Calculated properties

## pristine rutile SnO2(110), ligand transfer O* + COF2 → O-COF* + F*, which hands F to a top Sn atom (originally bonded to 5 O), periodic surface cell, 1.29 nm² in area
r2SCAN+rVV10 results
remark: sensitive to the slab's thickness; the saddle covers only a later part of the step
fluorine-tin distance in the transition-state geometry, for the bond that forms: 2.53 Å
carbon-oxygen distance in the transition-state geometry, for the bond that forms: 1.36 Å
C-F separation at the saddle point (bond broken in the reaction): 1.68 Å
lower-bound estimate of the imaginary harmonic frequency at the transition state: 295 1/cm